Computed values

| Crystal | Symmetry | Functional | Result |
|---|---|---|---|
| As2S3 | P21/m | PBEsol+D3(BJ) | hole eff. mass (directional harmonic avg.) 0.424 m0 |
| TiNb3S6Se2 | R-3m | PBEsol | reflectivity at 589 nm 29.98 %; optical constant n at 589 nm 2.204; imaginary part of the refractive index at 589 nm 1.525; optical constant n at 193 nm 1.862; imaginary part of the refractive index at 193 nm 1.917 |